First-principles data

Task: estimate the DFT (r2SCAN) result for an In atom (bonded to 5 O at 2.00 to 2.48 Å) in a-InGaZnO4 (cooling rate 270 K/ps) (defect-free, quenched sample 6) (remark: such values missed their lab check, which had only other elements; a learned potential made the glass).
Answer: quadrupole coupling C_Q of ¹¹⁵In 366 MHz and field-gradient asymmetry η 0.13

Q: What does DFT (r2SCAN) give for an In atom (bonded to 5 O at 2.07 to 2.17 Å) in amorphous In-Ga-Zn oxide (In:Ga:Zn = 5:1:3) (defect-free, quenched sample 1) (remark: such values missed their lab check, which had only other elements; a learned potential made the glass)?
A: The quadrupole coupling C_Q of ¹¹⁵In is 220 MHz and the field-gradient asymmetry η is 0.45.

Task: estimate the LAK on r2SCAN geometries result for an In atom (bonded to 6 O at 2.15 to 2.23 Å) in amorphous In-Ga-Zn oxide (In:Ga:Zn = 2:1:1) (defect-free, quenched sample 1) (remark: such values missed their lab check, which had only other elements; a learned potential made the glass; the sign means little, as η is near 1).
Answer: quadrupole coupling C_Q of ¹¹⁵In -60 MHz

Task: estimate the HSE06 on r2SCAN geometries result for an In atom (bonded to 5 O; 3.97 Å from the defect) at an O vacancy (charge +2; the missing O was bonded to 2 In, 1 Ga and 1 Zn; nearest metals Zn at 1.9 Å, In at 2.3 Å, In at 2.5 Å, Ga at 2.5 Å and Ga at 3.6 Å) in non-crystalline In–Ga–Zn oxide with [In]:[Ga]:[Zn] = 10:1:1 (remark: such values missed their lab check, which had only other elements; a learned potential made the glass).
Answer: quadrupole coupling C_Q of ¹¹⁵In 284 MHz

Task: estimate the LAK on r2SCAN geometries result for an In atom (with a share of the trapped electrons; neighbours O at 2.12, 2.16, 2.22 and 2.35 Å; nearest metal In at 2.86 Å; 1.89 Å from the defect) at an O vacancy (charge 0; the missing O was bonded to 3 In; nearest metals In at 1.5 Å, In at 1.9 Å, In at 2.9 Å, In at 3.5 Å and In at 3.7 Å) in amorphous In-Ga-Zn oxide (In:Ga:Zn = 4:1:1) (remark: such values missed their lab check, which had only other elements; a learned potential made the glass; the structure isn't a minimum in HSE06).
Answer: quadrupole coupling C_Q of ¹¹⁵In 291 MHz and field-gradient asymmetry η 0.47

Task: estimate the DFT (r2SCAN) result for an In atom (bonded to 5 O; 3.74 Å from the defect) at an O vacancy holding one H (charge +1; as H on metal; the missing O was bonded to 3 In; nearest metals In at 1.9 Å, In at 2.3 Å, In at 2.4 Å, In at 3.4 Å and In at 4.0 Å) in In2O3 in the amorphous state (remark: such values missed their lab check, which had only other elements; a learned potential made the glass).
Answer: quadrupole coupling C_Q of ¹¹⁵In -87 MHz and field-gradient asymmetry η 0.54